Computed values

The band of the O-H stretch of hydrogen-bonded OH bonded to Si (the higher in wavenumber of 2 such; one mode per cell) at the reacting site after the step Ge-O-H* + Hf(NMe2)4 → Ge-O-Hf(NMe2)3* + HNMe2 (earlier: GeCl4 binds at O-H and loses Cl as HCl, then H2O replaces the grafted group's Cl with OH, releasing HCl (three times)) on α-cristobalite SiO2(101) surface with 4.9 single silanol groups per nm² (1.6 nm² cell) was studied in r2SCAN+rVV10 (remark: such values missed their lab check in r2SCAN+rVV10; the product may have lower forms; rough for a hydrogen-bonded group), where its band position with Morse anharmonic correction equals 3264 cm^-1.